Simulation summary

Task: estimate the PBE0-D3(BJ)//ωB97X-D3(BJ) result for gaseous TaCl2I (name: dichloroiodotantalum) (remark: the singlet is spin-contaminated, so the true gap may differ much; a ground state's spin is unsure).
Answer: ΔE_elec(singlet − triplet) 0.15 eV

Task: estimate the ωB97M-V//ωB97X-D3(BJ) result for gaseous ZrEt⁺ (triplet, rearranged, cation of: ethylzirconium) (remark: the singlet is spin-contaminated, so the true gap is probably about twice this).
Answer: ΔE_elec(singlet − triplet) 0.22 eV

Q: What does PBE0-D3(BJ)//ωB97X-D3(BJ) give for gaseous Ni(acac)⁺ (triplet, cation of: (acetylacetonato)nickel) (remark: the singlet is spin-contaminated, so the true gap may differ much)?
A: The ΔE_elec(singlet − triplet) is 0.16 eV.

Q: What does B2GP-PLYP-D3(BJ)//ωB97X-D3(BJ) give for gaseous Pb(OH)⁻ (triplet, anion of: hydroxolead) (remark: the singlet is spin-contaminated, so the true gap is probably about twice this)?
A: The ΔE_elec(singlet − triplet) is 0.20 eV.

Q: What does ωB97M-V//ωB97X-D3(BJ) give for gaseous Ni(iPr-amd)⁺ (triplet, cation of: (N,N'-diisopropylacetamidinato)nickel) (remark: the singlet is spin-contaminated, so the true gap is probably about twice this)?
A: The ΔE_elec(singlet − triplet) is 0.31 eV.

Q: What does ωB97M-V//ωB97X-D3(BJ) give for gaseous Ir(CO)⁺ (triplet, cation of: carbonyliridium) (remark: the singlet is spin-contaminated, so the true gap is probably about twice this)?
A: The ΔE_elec(singlet − triplet) is 0.22 eV.

Q: What does ωB97M-V//ωB97X-D3(BJ) give for gaseous Ti(OMe)⁺ (triplet, cation of: methoxotitanium) (remark: the singlet is spin-contaminated, so the true gap is probably about twice this)?
A: The ΔE_elec(singlet − triplet) is 0.35 eV.

Q: What does ωB97M-V//ωB97X-D3(BJ) give for gaseous MoHF3 (name: trifluorohydridomolybdenum) (remark: the singlet is spin-contaminated, so the true gap is probably about twice this)?
A: The ΔE_elec(singlet − triplet) is 0.39 eV.

Task: estimate the PBE0-D3(BJ)//ωB97X-D3(BJ) result for gaseous IrH2Cl2⁺ (triplet, cation of: dichlorodihydridoiridium) (remark: the singlet is spin-contaminated, so the true gap is probably about twice this).
Answer: ΔE_elec(singlet − triplet) 0.83 eV

Task: estimate the PBE0-D3(BJ)//ωB97X-D3(BJ) result for gaseous IrOBr2⁻ (triplet, anion of: dibromooxoiridium) (remark: the singlet is spin-contaminated, so the true gap is probably about twice this).
Answer: ΔE_elec(singlet − triplet) 0.16 eV

Q: What does B2GP-PLYP-D3(BJ)//ωB97X-D3(BJ) give for gaseous Ta(NEtMe) (name: (ethylmethylamido)tantalum) (remark: the singlet is spin-contaminated, so the true gap is probably about twice this; spin-contaminated)?
A: The ΔE_elec(singlet − triplet) is 0.33 eV.

Q: What does r2SCAN-D4//ωB97X-D3(BJ) give for gaseous MoHF4⁻ (triplet, anion of: tetrafluorohydridomolybdenum) (remark: the singlet is spin-contaminated, so the true gap is probably about twice this)?
A: The ΔE_elec(singlet − triplet) is 0.43 eV.